| Crystal | Symmetry | System | Functional | Result |
|---|---|---|---|---|
| Ru$_6$GeAs | R$\bar{3}$m, rhombohedral | - | WC | DOS near E$_F$ (about ±0.2 eV) 1.159 states/eV per atom |
| strontium hafnium tin oxide (Sr$_2$HfSnO$_6$) | C2/m, monoclinic | +2% biaxial strain in the (001) plane | DFT-PBE | strain energy 9.071 meV/atom; half-trace of the in-plane stress tensor (compression negative) 5.184 GPa |